La$_4$MgMn$_3$O$_{12}$ in P$\bar{1}$ by r²SCAN+U => average net Bader charge per La atom 2.15 e, average net Bader charge per Mg atom 1.75 e, average net Bader charge per Mn atom 1.87 e, average net Bader charge per O atom -1.33 e
Ga$_5$NiSc$_2$ in I4/mmm by DFT-r2SCAN => average net Bader charge per Sc atom 1.43 e, average net Bader charge per Ni atom -0.60 e, average net Bader charge per Ga atom -0.45 e
ClSc in R$\bar{3}$m by r²SCAN+rVV10 => average net Bader charge per Sc atom 0.78 e, average net Bader charge per Cl atom -0.78 e
Ga$_4$In$_7$ in P$\bar{6}$m2 by DFT-r2SCAN => average net Bader charge per In atom 0.14 e, average net Bader charge per Ga atom -0.24 e
Ga$_2$Pt$_2$SrZr in P$\bar{3}$m1 by DFT-r2SCAN => average net Bader charge per Sr atom 1.43 e, average net Bader charge per Zr atom 1.76 e, average net Bader charge per Pt atom -1.65 e, average net Bader charge per Ga atom 0.06 e
Rb2SrUTe4 in P2/m by r²SCAN+rVV10 => average net Bader charge per Rb atom 0.78 e, average net Bader charge per Sr atom 1.47 e, average net Bader charge per U atom 1.83 e, average net Bader charge per Te atom -1.22 e
AsMgO$_6$Rh in P$\bar{3}$1c by DFT-r2SCAN => average net Bader charge per Mg atom 1.78 e, average net Bader charge per Rh atom 1.79 e, average net Bader charge per As atom 2.86 e, average net Bader charge per O atom -1.07 e
Ca5In2As6 in Pbam by r²SCAN+rVV10 => average net Bader charge per Ca atom 1.43 e, average net Bader charge per In atom 0.58 e, average net Bader charge per As atom -1.38 e
Ba$_2$InO$_6$Ru in P$\bar{3}$m1 by DFT-r2SCAN => average net Bader charge per Ba atom 1.61 e, average net Bader charge per In atom 1.97 e, average net Bader charge per Ru atom 2.10 e, average net Bader charge per O atom -1.22 e
Ag$_2$Cl$_4$HNa in Fmm2 by DFT-r2SCAN => average net Bader charge per Na atom 0.88 e, average net Bader charge per Ag atom 0.62 e, average net Bader charge per H atom 0.42 e, average net Bader charge per Cl atom -0.64 e
KP$_2$Pa in R$\bar{3}$m by r²SCAN+rVV10 => average net Bader charge per K atom 0.78 e, average net Bader charge per Pa atom 2.01 e, average net Bader charge per P atom -1.39 e
Bi$_2$La$_5$Sn$_2$ in Cmce by r²SCAN+rVV10 => average net Bader charge per La atom 1.33 e, average net Bader charge per Sn atom -1.69 e, average net Bader charge per Bi atom -1.64 e
SSn$_3$ in Pmm2 by r²SCAN+rVV10 => average net Bader charge per Sn atom 0.34 e, average net Bader charge per S atom -1.02 e
Ba$_2$O$_4$Pd in I4/mmm by DFT-r2SCAN => average net Bader charge per Ba atom 1.56 e, average net Bader charge per Pd atom 1.42 e, average net Bader charge per O atom -1.13 e
Cd$_2$K$_2$PuTe$_4$ in C2/m by r²SCAN+rVV10 => average net Bader charge per K atom 0.81 e, average net Bader charge per Cd atom 0.47 e, average net Bader charge per Pu atom 1.39 e, average net Bader charge per Te atom -0.99 e
Cs2AgScCl6 in Fm-3m by r²SCAN+rVV10 => average net Bader charge per Cs atom 0.88 e, average net Bader charge per Ag atom 0.66 e, average net Bader charge per Sc atom 2.00 e, average net Bader charge per Cl atom -0.74 e